{"formula": "GeNiPt2", "sg": "Fmmm", "xc": "PBEsol", "remark": "doubtful: the average over energy may be far from the value at the Fermi level itself, and can even change the other way", "DOS within ~0.4 eV of EF [states/eV per atom]": 0.509}